YLa<sub>3</sub>S<sub>4</sub> (Cmmm); PBEsol; bulk resistivity at room temperature 17.0 μΩ-cm
pyrite iridium oxide; PBEsol; bulk resistivity at room temperature 18.1 μΩ-cm; vs observed: IrO2 (rutile, P42/mnm): resistivity = 49 μΩ cm (300 K)
Al<sub>2</sub>VTi (I4/mmm); PBEsol; bulk resistivity at room temperature 22.3 μΩ-cm
Zn<sub>3</sub>Ta (Pm-3m); PBEsol; bulk resistivity at room temperature 10.8 μΩ-cm